DFT results

Na4In3AlTe8 (P-42m) by r2SCAN+rVV10 → D_calc 5.08 g/cm^3, decomposition energy (negative if stable) 3 meV per atom, atomisation energy per atom 3.01 eV atom⁻¹
orthorhombic MnHg2Te3 (Imm2) by r²SCAN → D_calc 6.84 g/cm^3, decomposition energy (negative if stable) 11 meV per atom, atomisation energy per atom 2.15 eV atom⁻¹